First-principles data

- Cs3Pt2Se4 in C2/c: DFT-PBEsol D_calc 5.86 g cm⁻³, formation energy with respect to competing phases 44 meV per atom, D(EF) 0.80 per eV per atom
- Ca2HfO4 in Pbca, orthorhombic: DFT-r2SCAN cell volume per atom 13.7 Å^3/atom
- MgHf6N3S6 in P-31m, trigonal: OFR2 cell volume per atom 16.5 Å^3/atom
- MgCo2Al6O12 in I4_1/amd, tetragonal: r2SCAN+U+rVV10 D_calc 4.16 g cm⁻³, formation energy with respect to competing phases 0 meV per atom